Simulation summary

With HSE06 hybrid DFT, we obtain for a gallium substitutional on magnesium (Ga_Mg) in CMgN2 (space group R-3m, no. 166) (12.5% Ga-doped) a calculated widest band gap in the vicinity of the Fermi level of 2.944 eV and a calculated highest occupied to lowest unoccupied eigenvalue gap of 0.000 eV.
With HSE06 hybrid DFT, we obtain for Mg4SnSe5 (space group Imm2) an E_f of -1.14 eV/atom.
Calculations on a neutral lithium-on-cadmium antisite defect (Li_Cd) (site 3 of 3) in RbLiCd3O4 (rubidium lithium cadmium oxide) (space group Cm, no. 8) (cell size N_atoms = 27) with GGA-PBEsol (remark: doubtful: the moment doesn't fit the electron count, so bands are partly filled on this k-mesh) yield a net spin magnetisation per cell of 0.843 μB and a maximum site-projected spin moment of 0.110 μB.
With GGA-PBEsol, we obtain for intermetallic Pd8AgZn2 (space group C2/m, no. 12) an E_f of -0.24 eV/atom.
With HSE06 hybrid DFT, we obtain for the (100) surface of PtNi8 (space group I4/mmm) (15.0 Å film) a calculated band gap E_g of 0.00 eV.
Calculations on a tungsten substitutional on hafnium (W_Hf) in Hf4Co7Ge6 (hafnium cobalt germanide) (space group Im-3m, no. 229) (site fraction 1/8) with HISS (remark: doubtful: the cells may be in different spin or electronic states, so their differences needn't come from the stated change) yield a density of electronic states g(E) within roughly 0.4 eV on either side of the Fermi level of 0.203 states/eV per atom.
With GGA-PBEsol, we obtain for a (110)-oriented surface of VWGe4 (vanadium tungsten germanide) (space group P4/mmm, no. 123) (t_film = 9.3 Å) a workfunction of 4.36 eV.
With N12, we obtain for the (11-20) surface of ScInAl (space group P-6m2) (7.0 Å film) a workfunction of 3.91 eV.